Compound  Symmetry  Case  Functional  Remark  Result
Cu2 Hf1 Zr3  P4mm, no. 99  -  HISS  -  average DOS within approximately ±0.2 eV of the Fermi level 0.418 states/eV per atom
Ca2Sc3GaTe8  Pm  -  optB88-vdW  -  theoretical E$_{g}$^dir 0.776 eV
ScTiAl6  P-6m2  -  optB86b-vdW  -  average DOS within approximately ±0.2 eV of the Fermi level 0.440 states/eV per atom
MgLaAg2  R-3m  -  mBEEF  -  formation energy from the elements -0.4 eV/atom
Al3Ga2N4P  Imm2  -  HSE06  -  G$_{H}$ 100.8 GPa; Young's modulus E in the Hill approximation 252.2 GPa; frequency of the highest optical mode at Γ in the computed cell 757.1 cm-1; energy of mixing ΔE$_{mix}$ (reference states: Al$_{5}$N$_{4}$P and Ga$_{5}$N$_{4}$P, both in space group Imm2) -7.672 meV/atom; Poisson's ratio ν$_{H}$ in the Hill approximation 0.252; calculated Vickers hardness (empirical relation) 15.21 GPa
GaGeSi6  R3  -  r2SCAN  -  average DOS within approximately ±0.2 eV of the Fermi level 0.183 states/eV per atom
Cd4 S1 Se1 Te2  Cm, no. 8  -  r2SCAN  -  volume 31 A^3/atom
ReO3-type CaZrF$_{6}$  -  -  r2SCAN  -  volume 19 A^3/atom
F6 Ra2 Zn1  P$\bar{3}$m1, no. 164  -  PET-MAD-S 1.6 (machine-learned potential)  -  lowest zone-center optical phonon frequency (negative if imaginary) 84.70 cm-1
Ca1 Cu2 Si1  P6$_{3}$/mmc, no. 194  -  HSE06  -  incompressibility 67 GPa
C3 Si5  R3m, no. 160  +2% strain along [0001], no Poisson relaxation  Tersoff (force field)  without LO-TO splitting  maximum zone-center phonon frequency (no LO-TO splitting) 1134 cm-1
MgCdSi2As4  I-4  -  AM05+SOC  doubtful: it includes the strain energy of another functional's geometry  formation energy from the elements -0.2 eV/atom